First-principles data

Task: estimate the r2SCAN+rVV10 result for SiCl2 adsorbed on Ru(0001), with a quarter layer of O in hcp hollows (2×2) (coverage 0.99 per nm², intact) (remark: a bond of the surface opens).
Answer: shortest Cl-Ru bond length between adsorbate and surface 2.55 angstrom, shortest Si-Ru bond length between adsorbate and surface 2.32 angstrom, shortest Si-O bond length between adsorbate and surface 1.65 angstrom and largest Δd(Si-Cl) on adsorption 0.135 angstrom